First-principles data

Co(acac)2 adsorbed on Co/Si-terminated CoSi(100) precovered with 14.1 Si per nm² (1.56 nm² cell, acac: acetylacetonate) was studied in rev-vdW-DF2 (remark: the surface itself rearranges; an adsorbed state may be short-lived), where its d_min(Co–Si), adsorbate Co to surface Si equals 2.32 Å, its d_min(C–Si), adsorbate C to surface Si equals 1.96 Å, its d_min(O–Si), adsorbate O to surface Si equals 1.76 Å, its longest C-C bond length in the adsorbate equals 1.52 Å, its longest intra-adsorbate Co-O bond length equals 1.95 Å and its longest intra-adsorbate C-O bond length equals 1.46 Å.